DFT results

Crystal	System	Theory	Remark	Result
an O vacancy near the interface of HfO2/SiO2 on Si(110)	1.2 Å into the amorphous SiO2 from interface 1, the upper (110) face of Si against SiO2, total charge 0, reaction: Si-Si + H2 → Si-H + H-Si	r2SCAN+rVV10 + transition-state theory with a kT/h prefactor	one path at one site in one model; not checked against measurements	order of magnitude, log10(k/s⁻¹), of the forward rate with zero-point vibrational energy correction at 125 °C -3.4; order of magnitude, log10(k/s⁻¹), of the forward rate with zero-point vibrational energy correction at 400 °C 3.5; log10 of the reverse-reaction rate per second with zero-point vibrational energy correction, 125 °C -18.0; log10 of the reverse-reaction rate per second with zero-point vibrational energy correction, 400 °C -5.1
near-interface regular Zn–O bond, a-Al2O3 on a-InGaZn4O7	0.2 Å into the amorphous Al2O3 from interface 1, total charge 0, reaction: Zn-O + H2 → Zn-H + H-O	r2SCAN + transition-state theory with a kT/h prefactor	one path at one site in one model; not checked against measurements	order of magnitude, log10(k/s⁻¹), of the forward rate with zero-point vibrational energy correction at 125 °C -8.5; order of magnitude, log10(k/s⁻¹), of the forward rate with zero-point vibrational energy correction at 400 °C 0.5; log10 of the reverse-reaction rate per second with zero-point vibrational energy correction, 125 °C 8.6; log10 of the reverse-reaction rate per second with zero-point vibrational energy correction, 400 °C 10.6
Ga dangling bond with two As and one O back-bond near the Al2O3/Ga-terminated GaAs(001) interface	0.8 Å into the GaAs from interface 1, the upper cation-terminated (001) face of GaAs against Al2O3, total charge +1, reaction: Ga-H + H in a bond of the channel → bare Ga + H2	r2SCAN + transition-state theory with a kT/h prefactor	one path at one site in one model; the bonds that change differ from those named; the reactants have a lower arrangement; not checked against measurements	order of magnitude, log10(k/s⁻¹), of the forward rate with zero-point vibrational energy correction at 125 °C 3.3; order of magnitude, log10(k/s⁻¹), of the forward rate with zero-point vibrational energy correction at 400 °C 7.4
oxygen vacancy near the a-HfO2/a-Al2O3 interface	5.0 Å into the amorphous Al2O3 from interface 1, total charge +1, reaction: H in the O vacancy → the vacancy + H on a nearby anion	HISS + transition-state theory with a kT/h prefactor	one path at one site in one model; not checked against measurements	order of magnitude, log10(k/s⁻¹), of the forward rate with zero-point vibrational energy correction at 125 °C -26.8; order of magnitude, log10(k/s⁻¹), of the forward rate with zero-point vibrational energy correction at 400 °C -10.4